Simulation summary

| Compound | Case | Theory | Remark | +1/0 trap level above the Si0.75Ge0.25 valence band edge [eV] |
|---|---|---|---|---|
| a Ge dangling bond (backed by three Si) near the interface of SiO2 on relaxed Si0.75Ge0.25(001) | 0.6 Å into the Si0.75Ge0.25 from interface 2 | HISS | one site in one model; one charge is only metastable; the same calculation in HSE06 failed its lab check on Si and SiC | -0.14 |